{"formula": "methylated amorphous SiO2 with 2.8 × 10¹⁴ Si-CH3/cm² and 1.4 × 10¹⁴ OH/cm² (SiOCH model)", "case": "reaction O-H* + Ru(EtCp)2 → O-Ru(EtCp)* + EtCpH (Ru(EtCp)2 = bis(ethylcyclopentadienyl)ruthenium) at a full inhibitor layer of octylphosphonic acid (bound by OctPO3H2 + OH* → PC8H18O3* + H2O; 0.7 per nm²), cell footprint 1.45 nm²", "xc": "ωB97M-V//r2SCAN+rVV10", "remark": "not checked against measurements; one patch of a glass that a learned potential made; the slab may have a lower form", "ETS − E(separated reactants) [eV]": 1.79, "activation barrier from the adsorbed state [eV]": 2.82, "increase in TS energy caused by the inhibitor, relative to the uninhibited surface, each at its best site [eV]": 0.34, "reaction energy to the adsorbed products, relative to the separated reactants [eV]": 0.97, "reaction energy from the separated reactants to the separated products [eV]": 2.32}
{"formula": "a-Si3N4 with an areal density of 4.3 per nm² for NH2 and 4.3 per nm² for NH", "case": "reaction N-H* + Hf(MeCp)2Me(OMe) → N-Hf(MeCp)2Me* + MeOH (Hf(MeCp)2Me(OMe) = methoxo(methyl)bis(methylcyclopentadienyl)hafnium) at a full inhibitor layer of acetic acid (bound by AcOH + NH2* → C2H3O2* + NH3; 4.3 per nm²), cell footprint 1.16 nm²", "xc": "rev-vdW-DF2//r2SCAN+rVV10", "remark": "not checked against measurements; a spectator ligand has slipped on or left its metal; its edge-sharing tetrahedra may be unusually reactive; one patch of a glass that a learned potential made; the slab has a lower form", "ETS − E(separated reactants) [eV]": 1.77, "activation barrier from the adsorbed state [eV]": 2.51, "increase in TS energy caused by the inhibitor, relative to the uninhibited surface, each at its best site [eV]": 1.70, "reaction energy to the adsorbed products, relative to the separated reactants [eV]": 1.41, "reaction energy from the separated reactants to the separated products [eV]": 2.12}
{"formula": "bare TiN(100)", "case": "reaction WF6 → WF5* + F* at a full inhibitor layer of acetylacetone (enol) (bound by Hacac → C5H7O2* + ½ H2; 3.4 per nm²), 1.78 nm² cell", "xc": "rev-vdW-DF2//r2SCAN+rVV10", "remark": "not checked against measurements", "ETS − E(separated reactants) [eV]": 1.43, "increase in TS energy caused by the inhibitor, relative to the uninhibited surface, each at its best site [eV]": 3.78}
{"formula": "organosilicate glass (SiCOH) with CH2 as a quarter of its bridges (modelled as Si32C16O48H32)", "case": "reaction Si-C + HF → Si-F + H-C of one molecule with one Si-C bond, at one 1.86 Å bond picked as typical, with the attacked Si bonded to 2 O and 2 C, and the leaving C to 2 H and 2 Si at angles of 108°, 110° and 118° to the bond", "xc": "rev-vdW-DF2 on r2SCAN+rVV10 geometries", "remark": "barely checked against measurements; the glass is a bond-switching model; probably about 0.2 eV too low, to judge by coupled cluster on molecules", "transition-state energy relative to the gas-phase molecule and pristine glass [eV]": 1.50, "reaction barrier measured from the molecule's most stable state beside the bond [eV]": 1.98}
{"formula": "a-Ta2O5 with an OH site density of 4.7 sites/nm²", "case": "reaction O-H* + Ru(tmm)(CO)3 → O-Ru(CO)3(tmm·H)* (Ru(tmm)(CO)3 = tricarbonyl(trimethylenemethane)ruthenium) at a full inhibitor layer of acetylacetone (enol) (bound by Hacac + OH* → C5H7O2* + H2O; 3.1 per nm²), cell footprint 1.27 nm²", "xc": "optB88-vdW//r2SCAN+rVV10", "remark": "not checked against measurements; one patch of a glass that a learned potential made; the slab has a lower form", "ETS − E(separated reactants) [eV]": 0.99, "activation barrier from the adsorbed state [eV]": 1.88, "increase in TS energy caused by the inhibitor, relative to the uninhibited surface, each at its best site [eV]": 0.92, "reaction energy to the adsorbed products, relative to the separated reactants [eV]": -0.15}
{"formula": "Si36N22C28H54 model of a-SiCN:H at 39 at% H", "case": "reaction Si-N + H2O → Si-OH + H-N of one molecule with one Si-N bond, one representative scissile bond of 1.77 Å making angles of 113° and 119° at N, first shells: 1 N and 3 C around the attacked Si, 3 Si around the leaving N", "xc": "rev-vdW-DF2 on r2SCAN+rVV10 geometries", "remark": "barely checked against measurements; the glass is a bond-switching model; probably about 0.2 eV too low, to judge by coupled cluster on molecules", "transition-state energy relative to the gas-phase molecule and pristine glass [eV]": 1.57, "reaction barrier measured from the molecule's most stable state beside the bond [eV]": 2.00}
{"formula": "bare tungsten(110)", "case": "reaction Ru(tmm)(CO)3 → C7H5O3Ru* + H* (by C-H scission; Ru(tmm)(CO)3 = tricarbonyl(trimethylenemethane)ruthenium) at a full inhibitor layer of butanethiol (bound by BuSH → C4H9* + S* + ½ H2; 2.7 per nm²), less one molecule per cell,, cell footprint 1.48 nm²", "xc": "optB88-vdW//r2SCAN+rVV10", "remark": "not checked against measurements; a lower path may exist; other bonds change too; the inhibitors move aside, over an unknown barrier; the top may be a constrained point on the way into the layer", "ETS − E(separated reactants) [eV]": -1.18, "increase in TS energy caused by the inhibitor, relative to the uninhibited surface, each at its best site [eV]": 3.41}
{"formula": "bare Ru(0001)", "case": "reaction HfCl4 → HfCl3* + Cl* at a full inhibitor layer of methanesulfonic acid (bound by MeSO3H → CH3SO3* + ½ H2; 5.7 per nm²), 1.57 nm² cell", "xc": "r2SCAN+rVV10", "remark": "not checked against measurements; includes a rearrangement of the surface; the inhibitors move aside, over an unknown barrier; the top may be a constrained point on the way into the layer", "ETS − E(separated reactants) [eV]": -0.01, "increase in TS energy caused by the inhibitor, relative to the uninhibited surface, each at its best site [eV]": 2.81}
{"formula": "bare cobalt(0001)", "case": "reaction [C4H7O]* + Ru(EtCp)2 → EtCp* + [C4H7O]Ru(EtCp)* (Ru(EtCp)2 = bis(ethylcyclopentadienyl)ruthenium) at a full inhibitor layer of butanal (bound by butanal → C4H7O* + ½ H2; 6.1 per nm²), less one molecule per cell,, cell footprint 1.47 nm²", "xc": "r2SCAN+rVV10", "remark": "not checked against measurements; a structure isn't fully relaxed; from a constrained structure, not a true saddle; the reference layer relaxed to a lower form", "ETS − E(separated reactants) [eV]": 5.74, "activation barrier from the adsorbed state [eV]": 6.17}
{"formula": "amorphous InGaZnO4 with 6.9 OH per nm²", "case": "reaction O-GaEt2* + H2O → O-GaEt(OH)* + C2H6 (co-reactant's ligand exchange; following O-H* + GaEt3 → O-GaEt2* + C2H6; the grafted Ga is bonded to two O of the surface), 1.16 nm² cell", "xc": "r2SCAN+rVV10", "remark": "this method missed its lab check on barriers; a lower path may exist; one patch of a glass that a learned potential made", "saddle-point energy relative to the separated reactants [eV]": 0.36, "backward barrier from the adsorbed products [eV]": 1.54}
{"formula": "bare Cu(111)", "case": "reaction Hf(NMe2)4 → Hf(NMe2)3* + NMe2* (Hf(NMe2)4 = tetrakis(dimethylamido)hafnium) at a full inhibitor layer of CF3COOH (bound by CF3COOH → C2O2F3* + ½ H2; 6.1 per nm²), 1.48 nm² cell", "xc": "rev-vdW-DF2//r2SCAN+rVV10", "remark": "not checked against measurements; a lower path may exist; from a constrained structure, not a true saddle; the inhibitors move aside, over an unknown barrier", "ETS − E(separated reactants) [eV]": 4.19}
{"formula": "amorphous SrTiO3", "case": "reaction Ti-O + H2O → Ti-OH + H-O of one molecule with one Ti-O bond, mean over 3 typical bonds", "xc": "r2SCAN on r2SCAN+rVV10 geometries", "remark": "barely checked against measurements; a learned potential made the glass; probably about 0.2 eV too low, to judge by coupled cluster on molecules; the search is unsure in glasses with a metal; at some sites the attacked bond doesn't fully break; at some sites a higher saddle may lie on the way", "transition-state energy relative to the gas-phase molecule and pristine glass [eV]": 0.79}
{"formula": "amorphous Al2O3 with 7.2 OH per nm²", "case": "reaction O-H* + Ru(EtCp)2 → O-Ru(EtCp)* + EtCpH (Ru(EtCp)2 = bis(ethylcyclopentadienyl)ruthenium) at a full inhibitor layer of acetic acid (bound by AcOH + OH* → C2H3O2* + H2O; 5.4 per nm²), less one molecule per cell,, 1.11 nm² cell", "xc": "HSE06-D3(BJ)//r2SCAN+rVV10", "remark": "not checked against measurements; from a constrained structure, not a true saddle; one patch of a glass that a learned potential made; the reference layer relaxed to a lower form; the slab has a lower form", "ETS − E(separated reactants) [eV]": 1.93, "activation barrier from the adsorbed state [eV]": 2.88, "increase in TS energy caused by the inhibitor, relative to the uninhibited surface, each at its best site [eV]": 0.98}
{"formula": "model native oxide of Cu: Cu2O(100), bridging OH coverage 5.6 per nm²", "case": "reaction O-H* + HfCl4 → O-HfCl3* + HCl at a full inhibitor layer of aniline (bound by aniline + OH* → C6H6N* + H2O; 4.2 per nm²), cell footprint 1.43 nm²", "xc": "HSE06-D3(BJ)//r2SCAN+rVV10", "remark": "not checked against measurements", "ETS − E(separated reactants) [eV]": 1.28, "activation barrier from the adsorbed state [eV]": 1.83, "increase in TS energy caused by the inhibitor, relative to the uninhibited surface, each at its best site [eV]": 2.21, "reaction energy to the adsorbed products, relative to the separated reactants [eV]": 1.16, "reaction energy from the separated reactants to the separated products [eV]": 0.76}
{"formula": "wurtzite CoO(0001) with 5.7 bridging OH per nm² (a model of native cobalt oxide)", "case": "reaction C5H7O2* + H2O → Hacac + OH* at a full inhibitor layer of acetylacetone (enol) (bound by Hacac + OH* → C5H7O2* + H2O; 2.8 per nm²), cell footprint 1.40 nm²", "xc": "r2SCAN+rVV10", "remark": "this method missed its lab check on layers' densities and losses; a higher saddle may lie on the way; a lower path may exist; the saddle may be that of another motion", "ETS − E(separated reactants) [eV]": 0.54}
{"formula": "hydroxylated monoclinic ZrO2(-111) with 4.5 bridging OH nm⁻²", "case": "reaction aniline → NHPh* + H* (by N-H scission), cell footprint 1.33 nm²", "xc": "optB88-vdW//r2SCAN+rVV10", "remark": "r2SCAN+rVV10 missed its lab check on barriers", "ETS − E(separated reactants) [eV]": -0.71}
{"formula": "Si46N32C26H28 model of a-SiCN:H at 21 at% H", "case": "reaction Si-C + H2O → Si-OH + H-C of one molecule with one Si-C bond, one typical site, d(Si–C) = 2.08 Å, ∠Si–C–X = 93°, 120° and 138° to this bond, attacked Si coordination 1 H + 1 N + 2 C, leaving C coordination 1 H + 3 Si", "xc": "PBE0-D3(BJ) on r2SCAN+rVV10 geometries", "remark": "barely checked against measurements; the glass is a bond-switching model; this glass's gap and easiest reactions may be those of defects; probably about 0.2 eV too low, to judge by coupled cluster on molecules", "transition-state energy relative to the gas-phase molecule and pristine glass [eV]": 1.28, "reaction barrier measured from the molecule's most stable state beside the bond [eV]": 1.13}
{"formula": "hydrogenated amorphous silicon carbide (SiC:H) with 42% H (modelled as Si40C44H60)", "case": "reaction Si-Si + H2 → Si-H + H-Si of one molecule with one Si-Si bond, mean over 3 typical bonds", "xc": "r2SCAN on r2SCAN+rVV10 geometries", "remark": "barely checked against measurements; the glass is a bond-switching model; probably about 0.2 eV too low, to judge by coupled cluster on molecules; at some sites a higher saddle may lie on the way; at some sites the search may have missed a lower form", "transition-state energy relative to the gas-phase molecule and pristine glass [eV]": 3.09}
{"formula": "NH2/OH/NH-terminated amorphous Si2N2O (1.7, 3.4 and 3.4 groups/nm², respectively)", "case": "reaction Ru(tmm)(CO)3 → Ru(tmm)(CO)2* + CO (Ru(tmm)(CO)3 = tricarbonyl(trimethylenemethane)ruthenium) at a full inhibitor layer of (dimethylamino)trimethylsilane (bound by SiMe3(NMe2) + H* → SiC3H9* + C2H7N; 2.5 per nm²), less one molecule per cell,, cell footprint 1.18 nm²", "xc": "optB88-vdW//r2SCAN+rVV10", "remark": "not checked against measurements; its edge-sharing tetrahedra may be unusually reactive; one patch of a glass that a learned potential made; the slab has a lower form", "ETS − E(separated reactants) [eV]": 1.01, "activation barrier from the adsorbed state [eV]": 1.80, "increase in TS energy caused by the inhibitor, relative to the uninhibited surface, each at its best site [eV]": 0.28, "reaction energy to the adsorbed products, relative to the separated reactants [eV]": 0.52, "reaction energy from the separated reactants to the separated products [eV]": 0.88}
{"formula": "amorphous Y2Si2O7", "case": "reaction Y-O + H2O → Y-OH + H-O of one molecule with one Y-O bond, at one 2.26 Å bond picked for a low product, with the attacked Y bonded to 8 O, and the leaving O to 1 Si and 2 Y at angles of 98° and 141° to the bond", "xc": "rev-vdW-DF2 on r2SCAN+rVV10 geometries", "remark": "barely checked against measurements; a learned potential made the glass; other bonds change too; probably about 0.2 eV too low, to judge by coupled cluster on molecules; the search is unsure in glasses with a metal; the attacked bond doesn't fully break; a higher saddle may lie on the way", "transition-state energy relative to the gas-phase molecule and pristine glass [eV]": -0.75, "reaction barrier measured from the molecule's most stable state beside the bond [eV]": 0.77}
{"formula": "amorphous-phase Al2SiO5", "case": "reaction Si-O + HF → Si-F + H-O of one molecule with one Si-O bond, attack at the Si of one SiO4 unit, 1.63 Å bond taken as typical, leaving O shared by 2 Si with a bridging angle of 170°", "xc": "rev-vdW-DF2 on r2SCAN+rVV10 geometries", "remark": "barely checked against measurements; a learned potential made the glass; other bonds change too; probably about 0.2 eV too low, to judge by coupled cluster on molecules; the search is unsure in glasses with a metal; the highest of 2 saddles", "transition-state energy relative to the gas-phase molecule and pristine glass [eV]": 0.92}
{"formula": "bare molybdenum(110)", "case": "reaction MoCl5 → MoCl4* + Cl* at a full inhibitor layer of butanoic acid (bound by nPrCOOH → C4H7O* + O* + ½ H2; 3.9 per nm²), less one molecule per cell,, cell footprint 1.54 nm²", "xc": "optB88-vdW//r2SCAN+rVV10", "remark": "not checked against measurements; other bonds change too", "ETS − E(separated reactants) [eV]": -2.65, "reaction energy to the adsorbed products, relative to the separated reactants [eV]": -3.33}
{"formula": "amorphous HfO2 with 6.7 OH per nm²", "case": "reaction O-H* + HfCl4 → O-HfCl3* + HCl at a full inhibitor layer of trimethoxy(propyl)silane (bound by Si(nPr)(OMe)3 + H* → SiC5H13O2* + CH4O; 2.5 per nm²), less one molecule per cell,, 1.19 nm² cell", "xc": "ωB97M-V//r2SCAN+rVV10", "remark": "not checked against measurements; one patch of a glass that a learned potential made", "ETS − E(separated reactants) [eV]": -1.09, "activation barrier from the adsorbed state [eV]": 0.76, "increase in TS energy caused by the inhibitor, relative to the uninhibited surface, each at its best site [eV]": 0.51, "reaction energy to the adsorbed products, relative to the separated reactants [eV]": -1.57, "reaction energy from the separated reactants to the separated products [eV]": -1.17}
{"formula": "2×1-reconstructed Si(100) with both atoms of each dimer terminated by one H apiece", "case": "reaction Si-H* + MoOCl4 → Si-(MoOCl4·H)*, cell footprint 1.18 nm²", "xc": "rev-vdW-DF2//r2SCAN+rVV10", "remark": "r2SCAN+rVV10 missed its lab check on barriers; its electronic state is in doubt", "ETS − E(separated reactants) [eV]": -0.01}